tetradymite-type Bi2Se2Te, free-standing 2D crystal, 2-layer slab | DFT-PBE | VBM depth below vacuum: 5.4 eV